Computed values

1. magnesium orthovanadate (Mg3V2O8) in Cmce, point defect Ti_V, substituted fraction x = 1/4: PBEsol total spin magnetic moment of the cell 1 Bohr magnetons, largest local magnetic moment (spin contribution) 0.246 Bohr magnetons
2. BaTaRhO6(11-20) surface in P312, 5.3 Å thick film: r²SCAN largest local magnetic moment (spin contribution) 0.000 Bohr magnetons
3. Sc4Y4As4Bi3Sb in R3m: PET-OMat-S (machine-learned potential) enthalpy of formation -1.12 eV atom⁻¹
4. NbW4Mo in Amm2, Ta substituting for Nb, 1 in 6: PBEsol DOS within ~0.4 eV of EF 0.435 states/eV per atom
5. ZrMnGe, (001) film, about 14 Å thick (on the ordered crystal's own axes): LDA (remark: doubtful) WF 3.17 eV
6. Lu2S2Te in Immm, (010) surface, 10.4 Å film: PBEsol surface energy σ 0.45 J m-2
7. NiV2Se6 in C2/m, point defect S_Se (site 2 of 3), substituted fraction x = 1/18: PET-MAD-S 1.6 (machine-learned potential) (remark: doubtful: it includes the strain energy of another functional's geometry) energy of substitution -0.29 eV
8. Cr3Fe2Al6 in Immm: mBEEF net magnetization 0.96 μB/atom
9. CsNa5Bi2 in P3m1: SevenNet-l3i5 (machine-learned potential) (remark: doubtful: it relaxed to a cell whose proportions differ from the given one's by over 8%) lowest Γ-point phonon frequency excluding acoustic modes (imaginary reported as negative) 17.80 cm^-1
10. Pt3B in P2221, N substituting for B, 1 in 8: PBEsol DOS within ~0.4 eV of EF 0.476 states/eV per atom
11. ZrFeSb in P63mc: MS0 net magnetization 0.47 μB/atom
12. In2TeS4 in I4/m: PET-OMat-S (machine-learned potential) enthalpy of formation -0.38 eV atom⁻¹
13. MgRh3In2 in P4/mmm, point defect Tl_In, substituted fraction x = 1/8: OFR2 DOS within ~0.4 eV of EF 0.299 states/eV per atom
14. Co7Pd4Ni3 in P3m1: r²SCAN stiffness matrix element C13 127.4 GPa, stiffness matrix element C33 328.1 GPa, stiffness matrix element C44 47.51 GPa, largest local magnetic moment (spin contribution) 2.052 Bohr magnetons, ν_VRH 0.342
15. TiPt4S4Se6 in P3m1: GFN1-xTB (tight binding) (remark: doubtful: it relaxed to a cell whose proportions differ from the given one's by over 8%) DOS within ~0.4 eV of EF 0.738 states/eV per atom
16. La2AgGa2 in C2/m, point defect B_i (q = 0), calculated in a cell of 30 atoms: HSE06 DOS within ~0.4 eV of EF 0.525 states/eV per atom
17. NbTi5Si6 in Immm, point defect C_i (q = 0), calculated in a cell of 24 atoms: r²SCAN (remark: doubtful: the average over energy may be far from the value at the Fermi level itself, and can even change the other way) DOS within ~0.4 eV of EF 0.548 states/eV per atom
18. La3PdGe3 in Imm2: r²SCAN DOS within ~0.4 eV of EF 0.676 states/eV per atom
19. GaGe2Sb in I-42d: HSE06 volume 26.2 Å³ per atom
20. GaAl6PAs6 in R3m, neutral As-on-Al antisite (site 3 of 6), 42-atom cell: GW (G0W0@PBE) calculated widest band gap in the vicinity of the Fermi level 0.626 eV, calculated gap between the highest occupied and lowest unoccupied levels 0.600 eV
21. CsNa2Bi in P-3m1: HSE06 volume 40.0 Å³ per atom
22. HfNb7Al2C6 in P3m1, point defect B_C (site 6 of 6), dopant: B, 16.7%: r²SCAN DOS within ~0.4 eV of EF 0.234 states/eV per atom
23. bismuth niobate (BiNbO4) in C2/c: r2SCAN+D3(BJ)-ATM me* 1.18 m₀
24. La3PSe2(001) surface in Immm, 6.4 Å thick film: LDA DOS within ~0.2 eV of EF 0.414 states/eV per atom
25. SrPdZnGa2 in I-4m2: r²SCAN DOS within ~0.2 eV of EF 0.499 states/eV per atom
26. Ir5Pt3Ni2 in Cm: r²SCAN net magnetization 0.17 μB/atom
27. La6IrTe2 in P31m, point defect Ir_Te (q = 0), pure-element reservoirs, 27-atom supercell: r²SCAN ΔEf 2.93 eV
28. MgScGa(110) surface in F-43m, 9.0 Å thick film: PBEsol E_vac − E_CBM 3.83 eV
29. cubic zirconium vanadate in Pa-3, point defect La_Zr, substituted fraction x = 1/4: PBEsol energy of substitution 2.57 eV
30. AuGa5Te8 in P-42m: SG4 bulk modulus B 35 GPa
31. BaTiO3 in C2/c, (001) surface, 11.9 Å film: HISS+SOC calculated bandgap 6.04 eV; vs experiment: BaTiO3 (P4mm): band gap = 3.3 eV (n-type)
32. Ag6NiRh2Au3 in Cmmm: AM05 (remark: doubtful: it includes the strain energy of another functional's geometry) enthalpy of formation 0.16 eV atom⁻¹